crystal, space group, system, functional, remark, result
fluorite-type CoSi2, -, "Si-site Na, sublattice concentration 1/16", r²SCAN+SOC, -, ΔE_sub 3.37 eV
PdCo2RhO6, R3, -, DFT-r2SCAN, doubtful: two programs disagree under PBEsol, formation enthalpy -0.98 eV per atom
RhBiSe, P213, "Ru substituting for Rh, 1 in 8", DFT-r2SCAN, -, calculated largest energy gap near the Fermi level 0.379 eV; calculated HOMO-LUMO gap 0.000 eV
monoclinic AgNCO, P21/m, -, TASK, -, calculated largest energy gap near the Fermi level 2.818 eV; calculated HOMO-LUMO gap 2.818 eV
RuCoNiAl, I-4m2, "neutral Ni-on-Ru antisite, 32-atom cell, from the pure elements", DFT-r2SCAN, -, E_f -0.12 eV
AgIn2PSe2, I-4m2, -, MACE-MPA-0 (machine-learned potential), without LO-TO splitting, top zone-centre optical mode 298 cm-1
monoclinic Cd3O2Cl2, P21/c, "(001) surface, 8.9 Å slab", DFT-r2SCAN, -, average distance from each atom to its closest neighbor 2.253 Å; extent of the slab's atomic coordinates along the surface normal 8.671 Å; smallest interatomic separation 2.041 Å
InAl3AsSb3, Amm2, "neutral Al-on-In antisite, 32-atom cell", HISS, -, calculated largest energy gap near the Fermi level 1.280 eV; calculated HOMO-LUMO gap 1.280 eV
tetragonal Sc5Ru4Rh, P4/mmm, "(110) surface, 4.5 Å slab", HISS, -, calculated bandgap 0.00 eV
tetragonal SrRh2P2, I4/mmm, -, DFT-PBEsol, -, density of states N(E) averaged over approximately E_F ± 0.4 eV 0.635 states/eV per atom
orthorhombic NbWMoCo5, Amm2, "neutral Mo-on-W antisite, 32-atom host supercell", DFT-HSE06, -, density of states N(E) averaged over approximately E_F ± 0.4 eV 0.458 states/eV per atom; spin polarisation of the electronic states near the Fermi level 2.11 %; net spin magnetization integrated over the cell 26.06 μB; maximum spin magnetic moment on a single atom 1.875 μB
tetragonal MgBeSi2As4, I-4, "neutral vacant Si site (site 2 of 2), 64 atoms per supercell, pure elements as reference", DFT-PBEsol, doubtful, E_f 3.57 eV